Calculated properties

Formula	Space group	Case	Functional	Remark	Result
cubic Sc2O3	Ia-3	vacancy of O next to interstitial H, charge -1, atom: Sc with 1 H at 1.99 Å and 5 O at 2.08 to 2.26 Å, 2.0 Å from the defect	HSE06 ΔSCF on r2SCAN geometries	such values missed their lab check, which had only other elements	Sc 2p core-level shift relative to the same site in the perfect crystal -1.97 eV; Sc 2p BE shift referenced to the mean over Sc sites in the pristine host -2.00 eV
4H-silicon carbide	-	Sc_Si–O_C pair, 4H polytype, charge +1, on the C site with 4 Si at 1.88 to 1.90 Å and the Si site with 4 C at 1.88 to 1.89 Å, atom: Sc with 4 C at 2.09 to 2.93 Å and 1 O at 2.12 Å, part of the defect	PBEsol ΔSCF on r2SCAN geometries	such values missed their lab check, which had only other elements	Sc 2p core-level binding energy shift relative to substitutional Sc on the Si site in charge state -1 1.50 eV